{"formula": "amorphous SiO2 with 4.1 OH per nm²", "case": "reaction O-H* + Hf(MeCp)2Me(OMe) → O-Hf(MeCp)2(OMe)* + CH4 (Hf(MeCp)2Me(OMe) = methoxo(methyl)bis(methylcyclopentadienyl)hafnium) at a full inhibitor layer of bis(dimethylamino)dimethylsilane (bound by SiMe2(NMe2)2 + H* → SiC4H12N* + C2H7N; 2.1 per nm²), 1.45 nm² cell, gas at 10 Pa", "xc": "transition-state theory on r²SCAN+rVV10", "remark": "not checked against measurements; one patch of a glass that a learned potential made; the slab has a lower form; with estimated vibrations", "Arrhenius parameter Ea for the rate constant from the adsorbed state at 250 °C [eV]": 1.47, "log10 of the forward prefactor in s⁻¹ at 250 °C, with the adsorbed state as the initial state": 12.8, "log10[k(250 °C)/s⁻¹] for the adsorbed precursor state reacting": -1.4, "log10(k_−1/s⁻¹) for the reverse step at 250 °C": 6.0, "log10 of the reaction probability at 250 °C": -12.5}